First-principles data

HSE predicts that GaPS₂Se₂ (C2) has a calculated band gap of 2.81 eV.

vdW-DF3-opt1 gives ordered In₀.₅Ga₀.₅S₀.₅Se₀.₅ (R3m) a calculated band gap of 0.45 eV.

r²SCAN0 predicts that rhombohedral Al₄C₃ has a calculated band gap of 3.14 eV. When it is measured, the band gap is 2.0 eV (approximate value).

r²SCAN+SOC gives HfCuGe (P6₃/mmc) a calculated band gap of 0.00 eV.